Calculations on Sr2CoO4 in I4/mmm with DFT-r2SCAN yield a majority-minus-minority spin polarisation of the current of 61 %, a lowest plasma frequency ωp along any direction of 0.42 eV, a largest plasma energy ħω_p along any direction of 3.43 eV, an electron mean free path–resistivity product λρ_0 of 31.3 10⁻¹⁶ Ω m², a resistivity times electron mean free path along the axis where the product is smallest of 21.2 10⁻¹⁶ Ω m² and a product of bulk resistivity and mean free path along the least favourable axis of 831.1 10⁻¹⁶ Ω m².
With DFT-HSE06, we obtain for SnGeTe3 in P-31m a calculated VBM–CBM gap of 0.00 eV.
Calculations on Ba3Ir2O9 in R-3m with r2SCAN with the gap of HSE06, with independent particles yield a k (film, λ = 248 nm) of 0.48 and a refractive index n of the film at 248 nm of 1.56.
Calculations on Mg2ZnS3 in Cc with DFT-HSE06 yield a calculated VBM–CBM gap of 4.10 eV.